Calculated properties

Task: estimate the r2SCAN meta-GGA result for the (010) surface of Mg2LaPd (Cmcm, No. 63) (10.4 Å thick film).
Answer: γ_surf 1.0 J/m2

Q: What does r2SCAN meta-GGA give for the (100) surface of MnFe2Ni3 (C2/m, No. 12) (11.1 Å thick film)?
A: The γ_surf is 2.3 J/m2.

Q: What does GGA-PBEsol give for Ba3Sr2SnS6 (C2)?
A: The ΔHf is -1.9 eV atom⁻¹.

Task: estimate the HSE06 hybrid DFT result for neutral V_Ge in Ba2Rh5Ge4 (Fmmm, No. 69) (33 atoms per supercell).
Answer: density of electronic states g(E) within roughly 0.4 eV on either side of the Fermi level 0.295 states/eV per atom

Task: estimate the BEEF-vdW result for niobium gallium carbide MAX phase (P6_3/mmc, No. 194).
Answer: density of electronic states g(E) within roughly 0.4 eV on either side of the Fermi level 0.409 states/eV per atom

Task: estimate the r2SCAN+SOC result for neutral V_Si (next to 4 Si, 2 Ti and 2 Zr) in ZrTiCu2Si4 (P4mm, No. 99) (32-atom simulation cell, with respect to the elemental phases) (remark: doubtful: it includes the strain energy of another functional's geometry).
Answer: formation enthalpy 2.1 eV

Task: estimate the MACE-MPA-0 (machine-learned potential) result for SrMgAg5 (I-4m2, No. 119).
Answer: atomic volume 22 Å³ per atom

Q: What does r2SCAN meta-GGA give for the (100) surface of Zr8Cu (I4/mmm, No. 139) (14.2 Å thick film)?
A: The vacuum work function is 3.4 eV.

Q: What does r2SCAN meta-GGA give for Cd_Ir in K2NaIrH6 (Fm-3m, No. 225) (1/4 substitution)?
A: The substitution energy is 4.5 eV.

Task: estimate the GGA-PBEsol result for WAl12 (Im-3, No. 204) (remark: doubtful).
Answer: density of electronic states g(E) within roughly 0.4 eV on either side of the Fermi level 0.322 states/eV per atom

Task: estimate the PBEsol+DMFT result for MnNiSn (F-43m, No. 216).
Answer: largest long-lived d-shell local moment in the paramagnetic state 3.468 Bohr magnetons and maximum equal-time d-shell moment 3.641 Bohr magnetons

Task: estimate the DFT-LDA result for neutral V_Sn in SnSi2N4 (Cc, No. 9) (28-atom simulation cell, with respect to the elemental phases) (remark: doubtful: it includes the strain energy of another functional's geometry).
Answer: formation enthalpy 8.2 eV

Q: What does HSE12s give for the (001) surface of Ti3MoRh (Cmcm) (4.4 Å film)?
A: The vacuum work function is 4.2 eV.

Q: What does GGA-PBEsol give for the (001) surface of cubic chromium nitride (6.1 Å thick film) (remark: not the ground state)?
A: The total magnetic moment per atom is 0.9 μB/atom.

Task: estimate the optPBE-vdW result for Co5Ge3 (P63/mcm).
Answer: density of electronic states g(E) within roughly 0.4 eV on either side of the Fermi level 1.051 states/eV per atom, spin polarisation near the Fermi level -49.15 % and maximum local spin moment 0.731 Bohr magnetons

Q: What does r2SCAN meta-GGA give for the (010) surface of σ-nickel(II) pyrophosphate (14.7 Å thick film) (remark: not the ground state)?
A: The γ_surf is 0.7 J/m2.

Q: What does r2SCAN meta-GGA give for Ti4PtZn (P4/mmm, No. 123)?
A: The density of electronic states g(E) within roughly 0.2 eV on either side of the Fermi level is 0.651 states/eV per atom.

Q: What does r2SCAN meta-GGA give for Zn_Nb in NbS (niobium monosulfide) (P3m1, No. 156) (1/18 substitution)?
A: The lattice parameter along the a axis is 3.300 Å, the cell length c is 3.327 Å, the average distance from the impurity site to the 6 nearest atoms is 2.539 Å and the relative variation of the volume per atom is 0.420 %.

Task: estimate the r2SCAN meta-GGA result for a (10-10)-cut slab of V2W (~11 Å slab cut parallel to {211} of the cubic parent structure, with Cr occupying the outermost V sites).
Answer: vacuum work function 4.3 eV

Task: estimate the MACE-MPA-0 (machine-learned potential) result for Cr_Fe in EuFe4P12 (Im-3, No. 204) (1/8 substitution).
Answer: substitution energy 1.0 eV

Q: What does BLYP+D3(BJ) give for As_Sb in LaAuSb (P6_3/mmc, No. 194) (1/12 substitution) (remark: doubtful: it includes the strain energy of another functional's geometry)?
A: The substitution energy is -0.1 eV.

Q: What does HSE06 hybrid DFT give for the (110) surface of Co4PdAl5 (P4/mmm, No. 123) (4.0 Å thick film)?
A: The vacuum work function is 4.7 eV.

Task: estimate the PBEsol+DMFT result for neutral C_i in HfWRuC (P-6m2, No. 187) (32 atoms per supercell).
Answer: largest long-lived d-shell local moment in the paramagnetic state 0.124 Bohr magnetons and maximum equal-time d-shell moment 1.573 Bohr magnetons

Q: What does r2SCAN meta-GGA give for Cu substituting for Ca in Li2CaMgCl6 (R3) (1 in 4) (remark: doubtful: the run may have ended in a false, metastable or unconverged electronic or spin state)?
A: The substitution energy is 6.8 eV.